formula; system; functional; remark; ΔΔE_ads vs. clean surface (positive = weaker binding) [eV]
MoO₂(acac)2 on O-precovered Mo(321) (7.8 O per nm²); 1.67 nm² cell, acac: acetylacetonate; r2SCAN+rVV10//rev-vdW-DF2; "the same calculation in rev-vdW-DF2 missed its lab check on clean surfaces; an adsorbed state may be short-lived; it binds differently on the clean surface"; 3.66
HCOOH/Ir(111) (methylcyclopentadienyl precoverage 1.9 nm⁻²); slab area 1.61 × 10⁻¹⁴ cm² per cell; rev-vdW-DF2; "this method missed its lab check on clean surfaces; the clean surface's cell may differ in width"; 0.13
NH₃/Rh(211) (methylcyclopentadienyl precoverage 1.7 nm⁻²); slab area 1.78 × 10⁻¹⁴ cm² per cell; r2SCAN+rVV10//rev-vdW-DF2; "the same calculation in rev-vdW-DF2 missed its lab check on clean surfaces; the layer has a lower arrangement that the search missed; the slab's lower magnetic state isn't used; the clean surface's cell may differ in width"; 0.24
CH₃OH* on Ru(0001) with C5H5 preadsorbed at 1.3 nm⁻²; slab area 1.59 × 10⁻¹⁴ cm² per cell; RPBE//rev-vdW-DF2; "the same calculation in rev-vdW-DF2 missed its lab check on clean surfaces; the clean surface's cell may differ in width"; 0.15